Zn2HfF8 (C2/m) by r2SCAN -> calculated VBM–CBM gap 5.5 eV
Ba2O6WZr (I4/mmm) by r²SCAN+U shifted to the HSE06 gap -> refractive index in the long-wavelength limit 2.34, electronic contribution to the dielectric constant 5.46, optical constant n at 589 nm 2.61, double refraction at long wavelengths 0.044, birefringence at 589 nm 0.164, threshold energy for direct absorption of 1 per micrometer 2.48 eV
Al2Pt3 (I4/mmm) by r2SCAN -> volume per atom 15 Å^3/atom
NaB3O3(OH)4 (C2/c) by r²SCAN shifted to the HSE06 gap -> threshold energy for direct absorption of 1 per micrometer 8.16 eV, calculated onset energy in excess of the band gap Eg 0.77 eV, threshold energy for direct absorption of 10 per micrometer 9.20 eV, direct-transition absorption coefficient α(589 nm) 0.00 per μm, maximum theoretical PV efficiency for a 0.5-micrometer-thick absorber (direct absorption only) 0.0 %